Computed values

formula; system; functional; remark; equilibrium defect charge state across the full band gap of Si0.25Ge0.75 [e]
a Ge dangling bond (backed by two Si and one Ge) with added F near the interface of SiO2 on relaxed Si0.25Ge0.75(001); 0.9 Å into the Si0.25Ge0.75 from interface 1; DFT (r2SCAN); "one site in one model; shallow levels aren't counted; a lower structure may be missing"; 0.00